First-principles data

[GAM] Sr4NiPtCu2P4 (Imm2): mixing energy relative to Sr2NiCuP2 and Sr2PtCuP2 in the P-6m2 structure = -2.565 meV/atom